Simulation summary

DFT (r2SCAN) predicts that HfV14W in Cmmm has an electronic DOS at the Fermi energy of 1.25 per eV per atom.